Calculated properties

crystal  symmetry  system  functional  remark  result
monoclinic zirconia  P2<sub>1</sub>/c  point defect C<sub>O</sub>, on the O site with 3 Zr neighbours at a mean 2.09 Å, net spin 1 μB at charge +5 and 0 μB at charge +4, in a metastable form at charge +4  DD-r2SCAN  it has rearranged away from the named sites; one charge is never the lowest (negative U); such barriers missed their lab check, and real ones can be far lower  nonradiative electron capture barrier in the Marcus approximation, charge state +5 before capture 0.20 eV
amorphous SiO<sub>2</sub> with 4.1 OH/nm²  -  band of the bend of OH bonded to Si (mixed with the Si-O stretch of OH bonded to Si; 2 modes per cell) at the reacting site after the step O-H* + O-HfI3* → (O)2HfI2* + HI (earlier: HfI4 binds at O-H and loses I as HI), 1.5 nm² cell  r2SCAN+rVV10  one small patch, and a learned potential made the glass; the product may have lower forms; less sure, as it couples to atoms that were held  relative weight of the specified vibration in the band 60 %
monoclinic hafnium oxide  P2<sub>1</sub>/c  Nb<sub>Hf</sub>–N<sub>O</sub>, in its lowest form at each charge  r2SCAN  not checked against measurements  relaxation volume for q = -1, E<sub>F</sub> at the VBM 1.6 Å3; V<sub>rel</sub> (q = -1, E<sub>F</sub> = CBM) 0.7 Å3
elementary step Ir(CH<sub>2</sub>CHCH<sub>2</sub>)<sub>2</sub>* + O* → Ir(CH<sub>2</sub>CHCH<sub>2</sub>)(CH<sub>2</sub>CHCH)* + OH* on Ir(100)  -  -  rev-vdW-DF2  -  d(C–H) at the transition state for the bond being cleaved 1.41 Å; H-O separation at the saddle point for the nascent bond 1.18 Å; magnitude of the TS imaginary frequency with the slab atoms held fixed 1248 cm-1; net atomic Bader charges summed over the adsorbate in the transition state -0.74 e; zero-point vibrational energy correction to the forward reaction barrier -0.18 eV
Ru(0001) covered by a quarter monolayer of hcp-hollow O in a (2×2) structure  -  band of the Ru-C stretch of CH bonded to two C and Ru (mixed with the antisymmetric Ru-C stretch of C bonded to two C and three Ru; one mode per cell) at the reacting site after the step RuCp2 → C10H9Ru* + H* (RuCp2 dissociates at a C-H bond of a ring), 1.0 nm² cell  rev-vdW-DF2  the product may have lower forms  average length of the stretching bonds 2.192 Å
WC  P-6m2  He trapped at a vacancy of W, He next to 6 C and 8 W  r2SCAN  not checked against measurements  ZPE-uncorrected E<sub>bind</sub>(He_i–vacancy) with attraction taken as positive 3.88 eV; ZPE-corrected binding energy of interstitial helium to the vacancy (positive for attraction) 3.90 eV
CuI + AlH(CH<sub>3</sub>)<sub>2</sub> → CuH + Al(CH<sub>3</sub>)<sub>2</sub>I (gas-phase ligand exchange)  -  -  ωB97M-V//ωB97X-D3(BJ)  not checked against measurements  enthalpy change from reactants to products at 298 K 3.5 kJ/mol; reaction Gibbs free energy (T = 100 °C, p = 1 bar) 6.8 kJ/mol; reaction Gibbs free energy (T = 200 °C, p = 1 bar) 7.8 kJ/mol; reaction Gibbs free energy (T = 300 °C, p = 1 bar) 8.8 kJ/mol; reaction Gibbs free energy (T = 400 °C, p = 1 bar) 9.7 kJ/mol
outward migration of atomic oxygen at the aluminum-terminated (100) surface of NiAl  -  the most weakly bound atom of an adsorbed layer of 10.6 O atoms/nm² (7 per cell), with the others left on the surface, from its most stable site up to 2.15 Å deep to that on the surface  BEEF-vdW on rescaled rev-vdW-DF2 geometries  not checked against measurements; the layer reconstructs the surface, and other reconstructions may be lower; a whole plane shifted sideways, so it may depend on the slab's size; metastable, as a structure with a displaced host atom lies lower; a lower minimum on the inner side makes the barrier from there higher; the saddle leads to a state with a displaced host atom; not the effective barrier, as the route passes a lower minimum that would trap the atom  E<sub>TS</sub> − E<sub>IS</sub> without zero-point energy 0.02 eV
reaction Rh(hfac)* → Rh* + hfac* on Rh(100)  -  hfac: hexafluoroacetylacetonate  r2SCAN+rVV10//rev-vdW-DF2  the same calculation in rev-vdW-DF2 missed its lab check; a bond is so stretched that an adsorbate may be little more than its pieces  E<sub>a</sub> from the adsorbed reactant 0.31 eV
SiH2Cl adsorbed on Si-terminated IrSi(011) (axes b < a < c) precovered with 4.4 PF3 per nm²  -  1.57 nm² cell  rev-vdW-DF2  this method missed its lab check on clean surfaces  formation energy w.r.t. SiH<sub>4</sub>(g) + HCl(g) + H<sub>2</sub>(g) -1.42 eV; change in adsorption energy relative to the clean surface (positive = weaker binding) 1.01 eV
perovskite (CaTiO<sub>3</sub>)_8 cell with 1 O missing and In occupying 2 of the Ti positions  -  lowest arrangement found, stress-free, space group P1  r2SCAN+rVV10  not checked against measurements  fractional contribution of oxygen to the valence band edge 0.90; fractional contribution of indium to the valence band edge 0.06; fractional contribution of titanium to the conduction band edge 0.90; fractional contribution of oxygen to the conduction band edge 0.06
Si(111) with each topmost Si atom capped by a single OH group  -  band of the bend of OH bonded to Si (mixed with the motion of the slab's own bonds; Si-O stretch of OH bonded to Si; 9 modes per cell), 1.2 nm² cell  rev-vdW-DF2  an idealized termination  intensity-weighted centroid of the harmonic frequencies 928 cm-1
amorphous phase of In-Ga-Zn-O with 10:1:1 cation stoichiometry  -  O atom (neighbours Ga at 1.82 Å (which has 4 O), In at 2.08 Å (4 O), In at 2.17 Å (5 O); 2.42 Å from the defect) at an O vacancy (charge +2; the missing O was bonded to 3 In and 1 Ga; nearest metals Ga at 2.2 Å, In at 2.3 Å, In at 2.8 Å and Ga at 3.9 Å), 1 eV broadening, energy scale calibrated to ZnO's measured peak  r2SCAN with a full core hole  such values missed their lab check; a learned potential made the glass; includes a lasting rearrangement of the glass  photon energy at which the O K-edge absorption cross section first reaches 0.25 Mb 531.75 eV; centre of gravity of the oxygen K-edge X-ray absorption spectrum over 528–548 eV 538.30 eV; position of the 1st of 2 absorption peaks at the O K edge 534.1 eV; photon energy of O K-edge absorption peak 2 of 2 536.1 eV
amorphous ternary oxide containing gallium and zinc in a mole ratio of 2 to 1  -  Ga atom (bonded to 4 O; 3.88 Å from the defect) at interstitial H (charge -1; as a hydroxyl; nearest metals Ga at 2.4 Å, Zn at 2.6 Å, Zn at 2.7 Å, Zn at 3.1 Å and Ga at 3.2 Å)  LAK on r2SCAN geometries  such values missed their lab check; a learned potential made the glass; metals trap two of the electrons  NQCC C_Q for Ga-71 -7.2 MHz
hexagonal gallium nitride  -  Li<sub>i</sub>–In<sub>Ga</sub>, charge +1, atom: Li with 3 N at 1.89 to 1.95 Å and 6 Ga at 2.29 to 2.43 Å, part of the defect  PBEsol ΔSCF on r2SCAN geometries  such values missed their lab check, which had only other elements  ΔE<sub>B</sub>(Li 1s) relative to Li_Ga (q = -2) 3.55 eV
GaF3(01-12) with one added GaF3 unit  -  reaction Ga* + 3 F* + 2 HCOOH(g) → GaF(HCOO)2(g) + 2 HF(g) at the added Ga atom (originally bonded to 6 F), 2.01 nm² cell  rev-vdW-DF2//r2SCAN+rVV10  r2SCAN+rVV10 missed its lab check on which materials etch  energy change of the overall reaction per etched atom 1.69 eV
gaseous NHF2  -  name: difluoroamine  binary-encounter-Bethe (BEB) theory on G0W0 levels//ωB97X-D3(BJ)  not checked against measurements  total electron impact ionisation cross-section at 200 eV 4.17 Å²; total electron impact ionisation cross-section at 500 eV 2.75 Å²; total electron impact ionisation cross-section at 1000 eV 1.75 Å²
amorphous In-Ga-Zn oxide (In:Ga:Zn = 3:1:1)  -  O atom (bonded to 1 In, 1 Ga and 1 Zn at 1.89 to 2.09 Å), defect-free, quenched sample 6  HSE06 on r2SCAN geometries  such values missed their lab check; a learned potential made the glass  NQCC C_Q for ¹⁷O 5.04 MHz
rhombohedral lanthanum aluminate  R-3c  point defect Fe<sub>Al</sub>, net spin 5 μB at charge 0 and 4 μB at charge -1  HSE06  such barriers missed their lab check, and real ones can be far lower  nonradiative electron capture barrier in the Marcus approximation, charge state 0 before capture 0.15 eV; classical hole capture barrier at charge -1 from the configuration coordinate diagram 1.79 eV; E<sub>b</sub> (Marcus), hole capture, q = -1 1.77 eV
zinc-blende aluminum arsenide  F-43m  point defect Va<sub>Al</sub>, net spin 2 μB at charge -1 and 1 μB at charge -2  DD-r2SCAN + one-dimensional multiphonon theory with HSE06 coupling  the spin is unsure; the carrier changes its orbital on the way; from an extrapolated curve; other routes probably dominate; such values missed their lab check badly, and real capture can be far faster  direct nonradiative multiphonon hole capture cross section at T = 300 K, initial charge state -2 1.2e-24 cm²
alpha-Al2O3  R-3c  Y on Al's site next to interstitial O, charge -1, spin 1/2, about C1 symmetry, nucleus: O with 4 Al at 1.85 to 1.98 Å, 2.23 Å from the atom with the most spin  r2SCAN on HSE06 geometries  this charge is never the stable one; in a test radical the isotropic part was over 25% off the all-electron value  a<sub>iso</sub>(¹⁷O) -24.8 MHz; uniaxial hyperfine constant b of the oxygen-17 nucleus (A∥ = a + 2b) -6.78 MHz
2H-molybdenum disulfide  -  N<sub>S</sub>–Cl<sub>S</sub>, 2H polytype, at the measured lattice, charge 0, C3v symmetry, local vibrational mode: the 3rd highest of 3, mostly of atoms other than the defect's N, in a phonon gap  PBEsol  its lab check passed, but had no case like this  wave number within the harmonic approximation 252 cm-1
4H-silicon carbide  P6<sub>3</sub>mc  point defect Rh<sub>C</sub>, 4H polytype, quasi-cubic (k) C site, charge -1, Rh relaxed off the site, no free-carrier scattering, 1e20 defects/cm³  HSE06 (partly with r2SCAN force constants) + T-matrix and Boltzmann transport  the same calculation in r2SCAN missed its lab check on dopants that give free carriers; the defect's scattering is probably a little low; from a small supercell, whose images affect the defect strongly  mean inverse phonon lifetime at 2 THz from defect-induced force-constant changes alone 0.19 ns⁻¹; mean inverse phonon lifetime at 3 THz from defect-induced force-constant changes alone 1.1 ns⁻¹; mean inverse phonon lifetime at 4 THz from defect-induced force-constant changes alone 4.1 ns⁻¹; mean inverse phonon lifetime at 6 THz from defect-induced force-constant changes alone 37 ns⁻¹; mean inverse phonon lifetime at 8 THz from defect-induced force-constant changes alone 140 ns⁻¹; mean inverse phonon lifetime at 12 THz from defect-induced force-constant changes alone 110 ns⁻¹
a-Si<sub>3</sub>N<sub>4</sub> with F and NH (rearranged structure)  -  one impact of a neutral 25 eV He atom, incident along the normal, aimed at a point 0.1 Å from the highest Si atom, on a line that passes 0.69 Å from F 0.6 Å above the top and 0.10 Å from Si 0.8 Å below the top, slab at 0 K, depths below the host's highest atom, negative above it  r2SCAN molecular dynamics  one trajectory, not a mean; a learned potential made the glass  potential energy change ΔV at 96.2 fs along the trajectory 7.14 eV; potential energy change ΔV at 217 fs along the trajectory 7.11 eV
Ti<sub>2</sub>CN  I4<sub>1</sub>/amd  point defect F<sub>i</sub>, most stable site, F takes a site of N and pushes that atom out, F next to 6 Ti and 2 C and 1 N, one N atom moved from its own site to a site of C, host C displaced off the lattice sites, F taken from F2 gas  RPBE on rescaled r2SCAN geometries  not checked against measurements; the lowest interstitial has a host atom off its site, which may take a high barrier to reach; in the undisturbed crystal it would dissolve less, bind to vacancies much more strongly and perhaps move faster  energy of solution ΔE<sub>sol</sub> (ZPE not included) 1.11 eV; zero-point-corrected dissolution energy (zero-point term from r²SCAN) 1.14 eV
CdTe  F-43m  in compression along [111], other stresses relaxed  r2SCAN  past the first instability in r2SCAN  lateral strain ε<sub>lat</sub> normal to the plane containing the load axis and [1-10] at 26% longitudinal compressive strain 7.7 %; lateral strain ε<sub>lat</sub> normal to the plane containing the load axis and [1-10] at 28% longitudinal compressive strain 8.2 %; lateral strain ε<sub>lat</sub> normal to the plane containing the load axis and [1-10] at 30% longitudinal compressive strain 8.7 %
bismuth adatom on platinum (100)  -  -  r2SCAN+rVV10  -  shortest interatomic distance to Pt at the top of the lowest hopping barrier 2.57 Å; vertical distance above the clean surface's outermost atom at the saddle of the minimum-barrier hop 2.12 Å; QTAIM (Bader) charge at the saddle point of the lowest-barrier hop 0.76 e; magnitude of the adatom's Hirshfeld spin moment at the transition state of the lowest-barrier hop 0.00 μB
amorphous phase of In-Ga-Zn-O with 2:1:3 cation stoichiometry  -  O atom (bonded to 2 In and 2 Zn; 3.29 Å from the defect) at an O vacancy (charge +2; the missing O was bonded to 2 In and 2 Zn; nearest metals Zn at 1.8 Å, In at 2.6 Å, Zn at 2.6 Å, In at 2.7 Å and In at 3.4 Å)  LAK on r2SCAN geometries  such values missed their lab check; a learned potential made the glass; includes a lasting rearrangement of the glass  NQCC C_Q for ¹⁷O -1.92 MHz
Al(CH<sub>3</sub>CH(CH<sub>2</sub>)CH<sub>3</sub>)Cl<sub>2</sub>* on Al-terminated Ni<sub>2</sub>Al<sub>3</sub>(10-11)  -  -  optB88-vdW//rev-vdW-DF2  the same calculation in rev-vdW-DF2 missed its lab check  adsorption energy (negative values indicate binding) -2.63 eV; ΔE<sub>form</sub> (ref. Al(s), CH<sub>4</sub>(g), HCl(g), H<sub>2</sub>(g)) -2.50 eV
amorphous Ga-Zn oxide (Ga:Zn = 1:5)  -  Ga atom (bonded to 4 O; 3.16 Å from the defect) at an O vacancy holding one H (charge -1; as H on metal; the missing O was bonded to 1 Ga and 3 Zn; nearest metals Ga at 1.6 Å, Zn at 1.8 Å, Zn at 2.1 Å, Zn at 2.7 Å and Ga at 3.2 Å)  LAK on r2SCAN geometries  such values missed their lab check; a learned potential made the glass; metals trap two of the electrons, and in HSE06 such forms are almost never as stable as charge +1  NQCC C_Q for Ga-71 16.5 MHz
the reaction CH3CH2I* → CH3CHI* + H* on Mo(110) precovered with 2.3 (EtCp) per nm²  -  1.75 nm² cell  optB88-vdW//rev-vdW-DF2  the same calculation in rev-vdW-DF2 missed its lab check on clean surfaces' barriers; any barrier to entering the layer is left out; a reactant or product has no intact minimum; further bonds break past the saddle  transition-state energy referenced to the vapour-phase reactant 0.33 eV
bare Ag(111)  -  ordered monolayer of the alkyne C20H38 (R-C≡CH → RCC* + ½ H2, R = octadecyl), 5.56 molecules per nm², 2 per cell  r2SCAN+rVV10 on rev-vdW-DF2 geometries  not checked against measurements  energy of reaction per attached molecule starting from the unfunctionalised substrate and the gas (negative if downhill) -1.71 eV; Φ<sub>bare</sub> 4.53 eV